Computed values

Task: estimate the r2SCAN+U, from the elastic constants result for AlTi(BO3)2 (R-3).
Answer: longitudinal sound speed of a polycrystal 9.78 km/s, shear sound speed of a polycrystal 5.42 km/s and Debye temperature from the elastic constants 864 K

Q: What does r2SCAN+rVV10, from the elastic constants give for Mg3W3Si4O10S6F2 (Cm)?
A: The longitudinal sound speed of a polycrystal is 5.06 km/s, the shear sound speed of a polycrystal is 2.89 km/s and the Debye temperature from the elastic constants is 325 K.

Task: estimate the r2SCAN, from the elastic constants result for BeGa2GeN4 (P-42m).
Answer: longitudinal sound speed of a polycrystal 8.20 km/s, shear sound speed of a polycrystal 4.83 km/s and Debye temperature from the elastic constants 723 K

Q: What does r2SCAN, from the elastic constants give for K6NaCaSc(CN2)6 (R3m)?
A: The longitudinal sound speed of a polycrystal is 5.41 km/s, the shear sound speed of a polycrystal is 2.51 km/s and the Debye temperature from the elastic constants is 328 K.